Computed values

At the HSE06 on r2SCAN geometries level, an O atom (bonded to 2 In and 1 Ga; 3.14 Å from the defect) at interstitial H (charge -1; as a hydroxyl; nearest metals Ga at 2.6 Å, In at 2.9 Å, In at 3.0 Å, Ga at 3.8 Å and Zn at 3.8 Å) in a-InGaZnO4 at a low density of 4.75 g/cm³ (remark: such values missed their lab check; a learned potential made the glass; metals trap two of the electrons, and in HSE06 such forms are almost never as stable as charge +1) shows a ¹⁷O quadrupolar coupling constant C_Q of 5.98 MHz.